Computed values

compound  method  result
LiGa (110) on t-HfO2 (100)  r2SCAN+rVV10  minimum interfacial distance 1.81 Å; interfacial dipole 1.16 eV
copper (100) on dysprosium oxide (110)  r2SCAN+rVV10  minimum interfacial distance 2.00 Å; interfacial dipole 2.23 eV
iron platinum (101) on tungsten disulfide (0001)  r2SCAN+rVV10  minimum interfacial distance 2.42 Å; interfacial dipole 0.384 eV
indium (101) on indium arsenide (111)A  r2SCAN+rVV10  minimum interfacial distance 2.62 Å; interfacial dipole -0.755 eV
hafnium dodecaboride (110) on tellurium trioxide (01-12)  r2SCAN+rVV10  minimum interfacial distance 1.34 Å; interfacial dipole -2.60 eV
calcium (111) on zinc oxide (10-10), fit 4  r2SCAN+rVV10  minimum interfacial distance 2.31 Å; interfacial dipole -1.06 eV
aluminum (110) on strontium telluride (100), fit 2  r2SCAN+rVV10  minimum interfacial distance 2.89 Å; interfacial dipole 1.02 eV
P63/mmc Ta4AlC3(0001) on P-3m1 SnS2(0001)  r2SCAN+rVV10  minimum interfacial distance 2.29 Å; interfacial dipole -0.674 eV
LaPd3 (110) on lanthanum oxytelluride (103)  r2SCAN+rVV10  minimum interfacial distance 2.13 Å; interfacial dipole 1.20 eV
cobalt disilicide (110) on silver gallium selenide (101)  r2SCAN+rVV10  minimum interfacial distance 2.39 Å; interfacial dipole 0.348 eV
Fm-3m Au(111) on R-3m RbLuO2(10-14), fit 2  r2SCAN+rVV10  minimum interfacial distance 2.31 Å; interfacial dipole 2.58 eV
PdCoO2 (0001) on trigonal germanium dioxide (10-11)  r2SCAN+rVV10  minimum interfacial distance 1.96 Å
beryllium (0001) on barium zirconate (110)  r2SCAN+rVV10  minimum interfacial distance 1.64 Å; interfacial dipole 2.87 eV
silicon (111) on hafnium silicate (100)  r2SCAN+rVV10  minimum interfacial distance 1.80 Å
SrMg2Sb2 (0001) on trigonal germanium dioxide (10-10), fit 2  r2SCAN+rVV10  minimum interfacial distance 1.95 Å
SrNb4O6 (001) on CaIn2P2 (0001), fit 2  r2SCAN+rVV10  minimum interfacial distance 3.25 Å; interfacial dipole -2.98 eV